First-principles data

| formula | symmetry | system | functional | result |
|---|---|---|---|---|
| Sc3YAl2N6 | C2, #5 | - | GGA-PBE | average electronic part of the relative permittivity 8.790 |
| MgZnTe2 | R3m, #160 | - | HSEsol | computed bandgap 2.2 eV |
| cubic boron monoarsenide(110) slab | - | d_slab = 15.3 Å | r²SCAN | conduction band minimum below the vacuum level 4.8 eV |
| AlAs (aluminium arsenide) | - | Vac_Al (q = 0), 32-atom cell, Al-rich growth conditions | GGA-PBE | E_form 4.1 eV |
| K4ZnP2 | R-3m | - | HSE | computed direct band gap 1.652 eV |
| LiInTe2 (lithium indium ditelluride) | P3m1, #156 | - | GGA-PBE | cell volume per atom 34 Å3/atom |
| TaNbCN | Pmm2, #25 | - | r2SCAN+SOC | DOS near E_F (about ±0.4 eV) 0.499 states/eV per atom |
| Li3FeF6 | P-31m | neutral F vacancy, 30-atom cell | vdW-DF-C09 | net μ_spin per cell 14 Bohr magnetons; maximum local spin moment 4.057 Bohr magnetons |